DFT results

LAK on r2SCAN geometries gives an O atom (bonded to 2 Ga and 2 Zn; to 2 Ga and 1 Zn without the defect; 3.75 Å from the defect) at interstitial H (charge -1; as H on metal; nearest metals Ga at 1.5 Å, Zn at 2.1 Å, Ga at 2.7 Å, Zn at 2.9 Å and Ga at 3.1 Å) in non-crystalline Ga-Zn oxide of metal composition Ga:Zn = 1:1 (remark: such values missed their lab check; a learned potential made the glass; usually not the lowest form at this charge; includes a lasting rearrangement of the glass) a ¹⁷O NMR quadrupolar coupling parameter C_Q of 2.87 MHz.
HSE06 on r2SCAN geometries gives an O atom (neighbours Zn at 1.89 Å (which has 4 O), Zn at 1.93 Å (3 O), Zn at 2.00 Å (4 O), Zn at 2.24 Å (4 O); 2.97 Å from the defect) at an O vacancy holding one H (charge +1; as H on metal; the missing O was bonded to 4 Zn; nearest metals Zn at 1.9 Å, Zn at 1.9 Å, Zn at 2.4 Å, Zn at 3.1 Å and Zn at 3.2 Å) in non-crystalline In-Zn oxide of metal composition In:Zn = 1:2 (remark: such values missed their lab check; a learned potential made the glass; the sign means little, as η is near 1) a ¹⁷O NMR quadrupolar coupling parameter C_Q of 3.82 MHz and a η_Q of 0.98.
HSE06 on r2SCAN geometries gives an O atom (bonded to 2 Ga and 1 Zn; 3.76 Å from the defect) at interstitial H (charge -1; as a hydroxyl; nearest metals Ga at 2.4 Å, Ga at 2.7 Å, Ga at 2.7 Å, Zn at 2.7 Å and Zn at 2.7 Å) in amorphous mixed oxide of indium, gallium and zinc in the atomic proportions 1:3:2 (remark: such values missed their lab check; a learned potential made the glass; metals trap two of the electrons, and in HSE06 such forms are almost never as stable as charge +1; includes a lasting rearrangement of the glass; the sign means little, as η is near 1) a ¹⁷O NMR quadrupolar coupling parameter C_Q of -4.37 MHz.
HSE06 on r2SCAN geometries predicts that an O atom (bonded to 1 In, 1 Ga and 2 Zn; 3.86 Å from the defect) at interstitial H (charge -1; as a hydroxyl; nearest metals Zn at 2.4 Å, Ga at 2.5 Å, In at 2.6 Å, Zn at 2.7 Å and Zn at 2.7 Å) in amorphous In-Ga-Zn oxide (In:Ga:Zn = 1:4:1) (remark: such values missed their lab check; a learned potential made the glass; it may ionize in a larger cell; metals trap two of the electrons, and in HSE06 such forms are almost never as stable as charge +1; the sign means little, as η is near 1) has a ¹⁷O NMR quadrupolar coupling parameter C_Q of 1.71 MHz.
HSE06 on r2SCAN geometries gives an O atom (bonded to 2 In and 2 Zn; 3.22 Å from the defect) at an O vacancy (charge +2; the missing O was bonded to 2 In and 1 Zn; nearest metals In at 2.1 Å, Zn at 2.4 Å, In at 3.0 Å, Zn at 3.0 Å and In at 3.2 Å) in non-crystalline In-Zn oxide of metal composition In:Zn = 2:1 (remark: such values missed their lab check; a learned potential made the glass; includes a lasting rearrangement of the glass; the sign means little, as η is near 1) a ¹⁷O NMR quadrupolar coupling parameter C_Q of -1.78 MHz.
HSE06 on r2SCAN geometries predicts that an O atom (bonded to 1 Ga and 2 Zn at 1.81 to 1.93 Å) in amorphous mixed oxide of indium, gallium and zinc in the atomic proportions 1:1:4 (pristine structure from quench run 6) (remark: such values missed their lab check; a learned potential made the glass) has a ¹⁷O NMR quadrupolar coupling parameter C_Q of 5.50 MHz.
DFT-r2SCAN gives an O atom (bonded to 1 Ga and 3 Zn; 2.55 Å from the defect) (the higher in coupling of 2 such) at an O vacancy with one H 2.4 Å away (charge -1; as H on metal; the missing O was bonded to 4 Zn; the metals nearest to the vacant site are Zn at 1.6 Å, Zn at 1.6 Å, Zn at 1.8 Å, Zn at 2.3 Å and Zn at 3.2 Å) in non-crystalline Ga-Zn oxide of metal composition Ga:Zn = 1:5 (remark: such values missed their lab check; a learned potential made the glass; the structure isn't a minimum in HSE06; it may ionize in a larger cell; metals trap two of the electrons, and in HSE06 such forms are almost never as stable as charge +1) a ¹⁷O NMR quadrupolar coupling parameter C_Q of 3.34 MHz and a η_Q of 0.60.
LAK on r2SCAN geometries predicts that an O atom (bonded to 1 In and 2 Ga; 3.47 Å from the defect) at an O vacancy holding two H (charge 0; as two H on metals; the missing O was bonded to 1 In, 1 Ga and 1 Zn; nearest metals Zn at 1.8 Å, Ga at 2.1 Å, In at 2.6 Å, Ga at 3.1 Å and Ga at 3.2 Å) in amorphous mixed oxide of indium, gallium and zinc in the atomic proportions 1:2:1 (remark: such values missed their lab check; a learned potential made the glass) has a ¹⁷O NMR quadrupolar coupling parameter C_Q of 4.52 MHz.